orthorhombic Bi2Ca2O7 in No. 74 by r²SCAN -> minimum commensurate cell area A_min for epitaxy on cubic LaAlO3(001) within 2% strain 57 Å², lattice-mismatch strain on (001)-oriented cubic LaAlO3 for the best simple match 1 %
face-centered cubic Pt (100) on orthorhombic AlGaN2 (010) [wurtzite (10-10)] by r2SCAN+rVV10 -> shortest interfacial contact distance 2.06 Å, interfacial dipole 0.753 eV
tetragonal Zn2BeP2 in No. 137, light: sun, lifetime: 1, gap: HSE06, bands: semilocal by HSE06, without spin-orbit coupling -> calculated band gap E_g in the photovoltaic cell 1.52 eV
bct In (101) on trigonal CuScS2 (11-20), coincidence cell 2 by r2SCAN+rVV10 -> shortest interfacial contact distance 2.64 Å, interfacial dipole -0.328 eV